DFT results

1. CaPd$_{3}$O$_{4}$ in No. 223, crystal structure from r2SCAN: PBEsol + Boltzmann transport with a constant mean free path (remark: not checked against measurements; it has a gap, or nearly one, in some functional, so may be no metal) transverse orbital magnetoresistance Δρ/ρ (averaged over three axes, with field times mean free path at 100 T nm) 3.7 %, transverse orbital magnetoresistance Δρ/ρ (averaged over three axes, with field times mean free path at 1000 T nm) 140 %, longitudinal orbital magnetoresistance Δρ/ρ (averaged over three axes, with field times mean free path at 100 T nm) 1.3 %, longitudinal orbital magnetoresistance Δρ/ρ (averaged over three axes, with field times mean free path at 1000 T nm) 22 %
2. organosilica glass (SiCOH) with Si:CH3 = 3:2 (model composition Si$_{27}$C$_{18}$O$_{45}$H$_{54}$), one Ar atom, at the bottleneck of one simulation cell, centered 1.71 Å from the nearest atom of the unperturbed glass, shortest guest–host contact Ar···H 2.58 Å: r2SCAN on r2SCAN+rVV10 geometries (remark: not checked against measurements; the glass is a bond-switching model) barrier to permeation (highest point of the easiest path through the glass, relative to the free gas) 0.13 eV, barrier to diffusion (highest point of the easiest path through the glass, relative to the lowest site) 0.19 eV
3. amorphous InGaZnO_x (In/Ga/Zn molar ratio 2/1/1), In atom (bonded to 4 O; to 5 O without the defect; 2.63 Å from the defect) at an O vacancy (charge 0; the missing O was bonded to 3 In and 1 Ga; nearest metals In at 1.8 Å, Ga at 1.9 Å, In at 2.6 Å, In at 3.4 Å and In at 3.6 Å): DFT (r2SCAN) (remark: such values missed their lab check, which had only other elements; a learned potential made the glass) quadrupole coupling C_Q of ¹¹⁵In 339 MHz, field-gradient asymmetry η 0.89
4. Ru(PF$_{3}$)$_{2}$* dissociation to Ru(PF$_{3}$)* + PF$_{3}$* on RuAl(100)-Al: harmonic transition-state theory on r2SCAN+rVV10//rev-vdW-DF2 (remark: the same calculation in rev-vdW-DF2 missed its lab check on barriers) log10 of the forward rate constant in s⁻¹ (200 °C) -10.4, log10 of the forward rate constant in s⁻¹ (300 °C) -6.1, log10 of the forward rate constant in s⁻¹ (400 °C) -3.1
5. monoclinic Ga$_{2}$O$_{3}$, V$_\text{Ga}$, charge -1, spin 1, on the Ga site with 4 O at a mean 1.84 Å, about C2h symmetry, nucleus: Ga with 6 O at 1.97 to 2.03 Å, part of the defect, 3.72 Å from the atom with the most spin: DD-PBE0 on HSE06 geometries quadrupole coupling eQVzz/h of ⁶⁹Ga 20.1 MHz, net spin on the atom (in its Voronoi cell) -0.001 electrons
6. wurtzite GaN, 180° domain wall, (31-40) wall plane, IDB* wall with one kink per 3.5 unit cells, moving by kink propagation, +4% biaxial strain in the basal plane: DFT (r2SCAN) (remark: not checked against measurements) wall energy 280.4 mJ/m², barrier for the whole wall to move one step 116.3 mJ/m², change in polarization across the wall 240.2 μC/cm²
7. rutile TiO2 with 4 interstitial H and 1 Ti vacancy in 8 formula units, lowest-energy configuration found, relaxed to zero stress, space group P1, parent rutile axes with a ≤ b: DFT (PBEsol) (remark: not checked against measurements; undoped rutile TiO2 comes out much too soft; includes local shifts around the defects) mean polar displacement of Ti along a 0.011 Å, mean polar displacement of Ti along b 0.067 Å, mean polar displacement of Ti along c 0.068 Å
8. surface reaction SiCl$_{3}$N(C(CH$_{3}$)(NCH(CH$_{3}$)$_{2}$))(CH(CH$_{3}$)$_{2}$)(ads) → SiCl$_{2}$N(C(CH$_{3}$)(NCH(CH$_{3}$)$_{2}$))(CH(CH$_{3}$)$_{2}$)(ads) + Cl(ads) on NiSi$_{2}$(111) (Si termination): optB88-vdW//rev-vdW-DF2 (remark: the same calculation in rev-vdW-DF2 missed its lab check; a lower, chelated state may have been missed; the saddle is mainly another motion than the bond's breaking) activation barrier from the adsorbed reactant 0.73 eV
9. GaSb in No. 216, (111) coherent twin boundary, rotation twin, 3% compression along the plane normal, enthalpy at that constant normal stress, repeat distance 34 Å: HSE06 on r2SCAN geometries (remark: not checked against measurements; a shift away from the gap comes only from the repetition) computed band gap narrowing 0.046 eV, valence band edge relative to the perfect crystal's -0.004 eV, conduction band edge relative to the perfect crystal's -0.050 eV
10. Ge in No. 194, Zr_Ge at the (0001) I3 (T2) stacking fault, in the q = 0 charge state: r2SCAN (VASP) Bader charge of Zr (on the site nearest the fault plane) 1.5 e, shortest Zr-Ge distance (on the site nearest the fault plane) 2.607 Å, displacement of Zr off its site (on the site nearest the fault plane) 0.04 Å, Bader charge of Zr (far from the fault) 1.4 e, shortest Zr-Ge distance (far from the fault) 2.580 Å, displacement of Zr off its site (far from the fault) 1.10 Å
11. amorphous GaZnO_x (Ga/Zn = 5/1), O atom (bonded to 2 Ga and 1 Zn; 3.07 Å from the defect) at an O vacancy holding one H (charge +1; as H on metal; the missing O was bonded to 3 Ga; nearest metals Ga at 2.0 Å, Ga at 2.4 Å, Ga at 2.5 Å, Ga at 3.1 Å and Zn at 3.5 Å): HSE06 on r2SCAN geometries (remark: such values missed their lab check; a learned potential made the glass) quadrupole coupling C_Q of ¹⁷O 5.79 MHz
12. SiH$_{3}$Cl(ads) → SiH$_{2}$Cl(ads) + H(ads) on CoSi(100) with mixed Co/Si termination: rev-vdW-DF2 (remark: this method missed its lab check; it probably has a faster way to split) activation barrier from the adsorbed reactant 0.35 eV, energy of the transition state relative to the gas-phase reactant -1.22 eV
13. surface reaction TaI$_{2}$(ads) + H(ads) → TaI(ads) + HI(ads) on N-terminated ε-TaN(10-11): optB88-vdW//rev-vdW-DF2 (remark: the same calculation in rev-vdW-DF2 missed its lab check; no saddle, and the path may rise further) energy of the proposed path's top above the separately adsorbed reactants 2.94 eV
14. gas-phase dissociation Ru(CO)3(thf)⁺ → Ru(CO)2(thf) + CO⁺, thf: tetrahydrofuran: ωB97M-V//ωB97X-D3(BJ) (remark: not checked against measurements) dissociation energy at 0 K 9.36 eV
15. bare Si(100)-p(2×2) surface with asymmetric dimers, one impact of a neutral 12 eV H atom, incident along the normal, aimed at a point 0.1 Å from the middle of the widest gap between the top atoms, on a line that passes 2.00 Å from Si 1.4 Å below the top and 0.10 Å from Si 2.7 Å below the top, slab at 0 K: r2SCAN molecular dynamics (remark: one trajectory, not a mean) greatest depth of the H (below the host's highest atom, negative above it) 1.86 Å, closest approach of the projectile to any Si atom 0.83 Å, greatest recoil energy of any of the slab's Si atoms 1.73 eV
16. TaF$_{5}$(ad) + Al(N(CH$_{3}$)$_{2}$)2(ad) → TaF$_{4}$(ad) + Al(N(CH$_{3}$)$_{2}$)2F(ad) on Al$_{3}$Ta(110) (Al-terminated): harmonic transition-state theory on rev-vdW-DF2 (remark: this method missed its lab check on barriers) log10 of the forward rate constant in s⁻¹ (200 °C, per site at unit coverages) 11.4, log10 of the forward rate constant in s⁻¹ (300 °C, per site at unit coverages) 11.6, log10 of the forward rate constant in s⁻¹ (400 °C, per site at unit coverages) 11.7, log10 of the backward rate constant in s⁻¹ (300 °C, per site at unit coverages) 3.8
17. amorphous In-Ga-Zn oxide (In:Ga:Zn = 4:1:1), In atom (bonded to 6 O at 2.07 to 2.38 Å), defect-free, quenched sample 3: LAK on r2SCAN geometries (remark: such values missed their lab check, which had only other elements; a learned potential made the glass) quadrupole coupling C_Q of ¹¹⁵In 203 MHz
18. clean TiN(100), reaction Ru(EtCp)(dmpd) → Ru(dmpd)* + EtCp* (Ru(EtCp)(dmpd) = (2,4-dimethylpentadienyl)(ethylcyclopentadienyl)ruthenium) at a full inhibitor layer of acetylacetone (enol) (bound by Hacac → C5H7O2* + ½ H2; 3.4 per nm²), 10 Pa gas pressure, 1.78 nm² cell: transition-state theory on r2SCAN+rVV10 (remark: not checked against measurements; a surface atom is drawn up, over an unknown barrier; from a constrained structure, not a true saddle; its electronic state is in doubt; the final products' energy is unknown; with estimated vibrations) log10 of the net rate per site in s⁻¹, ignoring competing reactions (150 °C) -57.8, log10 of the net rate per site in s⁻¹, ignoring competing reactions (250 °C) -47.0, log10 of the net rate per site in s⁻¹, ignoring competing reactions (350 °C) -39.6
19. CH$_{3}$C(O)CHC(CH$_{2}$)O* + O* → CH$_{2}$C(O)CHC(CH$_{2}$)O* + OH* on Ni(111): RPBE//rev-vdW-DF2 (remark: the barrier may be too low, as DFT didn't follow the whole path) activation barrier from the separately adsorbed reactants 0.94 eV
20. NH$_{3}$ adsorbed at the Ni-terminated (100) face of δ-Ni$_{2}$Si, with axes b < a < c: rev-vdW-DF2 shortest bond from adsorbate N to surface Ni 2.00 Å, N-H bond length within the adsorbate 1.02 Å
21. the reaction Rh(C2H4)(PF3)2* → Rh(PF3)2* + C2H4* on Rh(111): harmonic transition-state theory on optB88-vdW//rev-vdW-DF2 (remark: the same calculation in rev-vdW-DF2 missed its lab check on barriers) log10 of the forward rate constant in s⁻¹ (200 °C) 8.5, log10 of the forward rate constant in s⁻¹ (300 °C) 9.4, log10 of the forward rate constant in s⁻¹ (400 °C) 10.0, log10 of the backward rate constant in s⁻¹ (300 °C, per site at unit coverages) 8.1
22. a free-standing (101) film of 7 cation layers cut from polar orthorhombic (Pca21) Hf0.5Zr0.5O2, polar axis c, Hf and Zr in alternate planes, bare: one-shot HSE06 on r2SCAN+rVV10 orbitals and geometries (remark: not checked against measurements) energy of the crystal that it was cut from relative to the bulk monoclinic (P21/c) phase 66.1 meV per cation
23. *CH$_{3}$C(N)NC(CH$_{2}$)O → *CH$_{3}$C(N)NCCH$_{2}$ + *O over Cu(111): rev-vdW-DF2 (remark: this method missed its lab check) activation barrier from the adsorbed reactant 1.41 eV
24. CH$_{3}$NC(CH$_{3}$)NCH$_{2}$* + O* → CH$_{3}$NC(CH$_{3}$)NCH* + OH* on Ru(10-15): rev-vdW-DF2 (remark: not checked against measurements) reaction energy (each species adsorbed separately) 0.34 eV